Simulation summary

compound, symmetry, functional, calculated energy band gap [eV]
BaPb₃S₄, Cmmm, rMGGAC, 1.3